| formula | symmetry | case | theory | remark | result |
|---|---|---|---|---|---|
| bare AlN(10-10) | - | surface Al atom (bonded to 3 N, and to Cl of the adsorbate; 0.1 Å below the adsorbate-free surface's top heavy atom) beside reacted SiH2Cl2 (split into ClH2Si (on Al and N) and Cl (on Al)), coverage 1.08 per nm² | r2SCAN ΔSCF on r2SCAN+rVV10 geometries | its lab check passed, but had no case like this; its calibration, in a metal, may not carry over; other products may be lower | Al 2p3/2 binding energy (referenced to the vacuum level of the adsorbate-free surface, calibrated to one measured line) 78.01 eV |
| H$_2$S on GaN(10$\bar{1}$0) where each outermost Ga holds one OH and each outermost N holds one H | - | adsorbed as the whole molecule, 1.01 per square nanometre | r2SCAN+rVV10 | - | net Bader charge of the adsorbate -0.01 e; shift in the local vacuum level above the surface upon adsorption 0.24 eV |
| alpha-trisilicon tetranitride | P31c | Br$_{N}$ center, Wyckoff 6c, CN = 3 (Si), d$_{avg}$ = 1.73 Å | DD-RSH-CAM | a charge may not be stable; the carriers may be the host's own | (2-/3-) charge transition level above the VBM 6.54 eV; (2-/3-) charge transition level below the CBM 0.71 eV; (3-/4-) charge transition level above the VBM 6.74 eV; (3-/4-) charge transition level below the CBM 0.51 eV |
| fcc Ir(110) surface with one O adatom per surface cell | - | slab cell with in-plane area A = 125 Å^2 | r2SCAN meta-GGA | not checked against measurements | fraction of reflected electrons with conserved in-plane wavevector 0.79; interband reflection probability of electrons 0.31 |
| polar Pca2_1 ZrO$_2$(001) slab between the (110) faces of two tungsten electrodes shorted together | - | film thickness 6 cation planes, BCC W electrodes strained to the film, sharp interfaces, single domain, cubic fluorite reference for P | r2SCAN+rVV10 | not checked against measurements | min. principal electrode strain for lattice matching to the film (tensile > 0) 0.8 %; first principal strain ε$_1$ of the electrode lattice-matched to the film (tension positive) 2.6 % |
| ordered Hf$_{0.5}$Zr$_{0.5}$O$_2$ | Pc | Ge$_{Hf}$ center, polar orthorhombic phase, Hf and Zr in alternate (001) planes, charge -1, spin 1/2, about C1 symmetry, nucleus: O with 1 Ge at 1.85 Å and 2 Zr at 2.06 to 2.21 Å, 1.85 Å from the atom with the most spin | r2SCAN on HSE06 geometries | this charge is never the stable one | C$_Q$(¹⁷O) -4.24 MHz; atomic spin population (Voronoi partitioning) 0.042 electrons |
| antiparallel bilayer of CdI2-type CaCl2 on InSe in AbbA BaC stacking | - | stacking written from the bottom layer up, anion sites capitalized, lattice mismatch fully accommodated by strain | HSE06-D3(BJ) on r2SCAN+rVV10 geometries | not checked against measurements | potential step (top vacuum minus bottom vacuum) 35.4 mV |
| beta-gallium sesquioxide | C2/m | S$_{O}$-Be$_{Ga}$, charge +3, at a 6-fold site of Ga and a 4-fold site of O, C1 but nearly Cs symmetry, local vibrational mode: the highest of 3 | PBEsol at r2SCAN's lattice | its lab check passed, but had no case like this; the structure may be metastable in r2SCAN | harmonic wavenumber ν̃ 896 cm⁻¹ |